DFT results

DFT-HSE06 predicts that ThCr2Si2-type Co2Si2Sr (ε_biax = +0.5% in the (001) plane) has a mean density of states in a window of roughly ±0.2 eV centred on EF of 0.203 states/eV per atom, an energy difference ΔE with respect to the unstrained lattice of 0.535 meV atom⁻¹ and a half-trace of the in-plane stress tensor (compression negative) of 1.153 GPa. vdW-DF2 predicts that gold(II) fluoride in Cmce has a mean density of states in a window of roughly ±0.2 eV centred on EF of 0.621 states/eV per atom.